DFT results

With DFT-r2SCAN, we obtain for LaPd₂Au₄ (I4/mmm, No. 139) an electrons per atom (filled shells, La 5d) of 2.2, a band centre from the Fermi level (filled shells, La 5d) of -3.63 eV, an electrons per atom (filled shells, La 4f) of 0.2, a band centre from the Fermi level (filled shells, La 4f) of -3.25 eV, an electrons per atom (filled shells, Pd 4d) of 9.4 and a band centre from the Fermi level (filled shells, Pd 4d) of -2.45 eV.